DFT results

Formula; Space group; Functional; Permittivity at 633 nm (ε1); Permittivity at 633 nm (ε2)
MgAu2Ge; P2_1/m; r²SCAN; -7.5; 29
NiCu15; P-6m2; r²SCAN; -12; 14
Sc2RuGe; P4/mmm; r²SCAN; 0.00; 20
Y2Ni3CuAl4; P-4m2; r²SCAN; -8.9; 13
Li2Au4AlSn; R-3m; r²SCAN; -13; 24
BaGaSi; P-6m2; r²SCAN; 12; 11
Ta5Pd2; I4/mmm; r²SCAN; 4.2; 17
CaRhZn11; C2/m; r²SCAN; -13; 19
Ca3Pd3Au; Cmcm; r²SCAN; -3.8; 12
CaAuGa; Imm2; r²SCAN; -2.7; 19
SrMgAgSn2; I-4m2; r²SCAN; 3.8; 16
Ti3BO; Cmcm; r²SCAN; 1.7; 18
Mg4ZnSn; R-3m; r²SCAN; 6.8; 5.7
YCuIn4; Cmcm; r²SCAN; -12; 30
RhPd4In5; P4/mmm; r²SCAN; -4.0; 6.4
TaNi5Cu2; I4/mmm; r²SCAN; -7.7; 35